Simulation summary

With r2SCAN, we obtain for Pd₅Se₈ [F-43m, cubic] a plasma energy ħω_p of 1.51 eV, a square root of the mean-square Fermi velocity of 2.45 ×10⁵ m/s and a ρλ of 63.6 ×10⁻¹⁶ Ω m².
Calculations on Yb5Ag3 [I4/mcm] with r2SCAN yield a plasma energy ħω_p of 2.18 eV, a square root of the mean-square Fermi velocity of 2.28 ×10⁵ m/s, a ρλ of 26.1 ×10⁻¹⁶ Ω m², a minimum plasma frequency of 2.01 eV, a largest principal plasma frequency of 2.26 eV and a resistivity scaling figure of merit ρλ for the best axis of 24.2 ×10⁻¹⁶ Ω m².
Calculations on Y2PtSi2 [P4/mbm] with r2SCAN yield a plasma energy ħω_p of 1.72 eV, a square root of the mean-square Fermi velocity of 2.56 ×10⁵ m/s, a ρλ of 48.0 ×10⁻¹⁶ Ω m², a minimum plasma frequency of 1.61 eV, a largest principal plasma frequency of 1.91 eV and a resistivity scaling figure of merit ρλ for the best axis of 40.9 ×10⁻¹⁶ Ω m².
Calculations on LaZrFe₂Ge₂C [Cm, monoclinic] with r2SCAN yield a plasma energy ħω_p of 1.81 eV, a square root of the mean-square Fermi velocity of 2.29 ×10⁵ m/s, a ρλ of 37.6 ×10⁻¹⁶ Ω m², a minimum plasma frequency of 1.52 eV, a largest principal plasma frequency of 2.02 eV and a resistivity scaling figure of merit ρλ for the best axis of 33.1 ×10⁻¹⁶ Ω m².
Calculations on Zr₃InN [P-1, triclinic] with r2SCAN yield a plasma energy ħω_p of 2.26 eV, a square root of the mean-square Fermi velocity of 2.89 ×10⁵ m/s, a ρλ of 30.6 ×10⁻¹⁶ Ω m², a minimum plasma frequency of 1.97 eV, a largest principal plasma frequency of 2.59 eV and a resistivity scaling figure of merit ρλ for the best axis of 25.1 ×10⁻¹⁶ Ω m².
Calculations on Sc₃Te₄ [C2/m, monoclinic] with r²SCAN+rVV10 yield a plasma energy ħω_p of 1.42 eV, a square root of the mean-square Fermi velocity of 2.71 ×10⁵ m/s, a ρλ of 70.6 ×10⁻¹⁶ Ω m², a minimum plasma frequency of 0.69 eV, a largest principal plasma frequency of 2.19 eV and a resistivity scaling figure of merit ρλ for the best axis of 33.8 ×10⁻¹⁶ Ω m².
With r2SCAN, we obtain for Ca2RhCuGa [Imm2] a plasma energy ħω_p of 4.36 eV, a square root of the mean-square Fermi velocity of 5.75 ×10⁵ m/s, a ρλ of 16.3 ×10⁻¹⁶ Ω m², a minimum plasma frequency of 2.76 eV, a largest principal plasma frequency of 6.17 eV and a resistivity scaling figure of merit ρλ for the best axis of 9.21 ×10⁻¹⁶ Ω m².
With r²SCAN+rVV10, we obtain for Ag₅Br₅Cl₂ [P-1, triclinic] a plasma energy ħω_p of 1.64 eV, a square root of the mean-square Fermi velocity of 2.63 ×10⁵ m/s, a ρλ of 54.8 ×10⁻¹⁶ Ω m², a minimum plasma frequency of 0.36 eV, a largest principal plasma frequency of 2.75 eV and a resistivity scaling figure of merit ρλ for the best axis of 20.3 ×10⁻¹⁶ Ω m².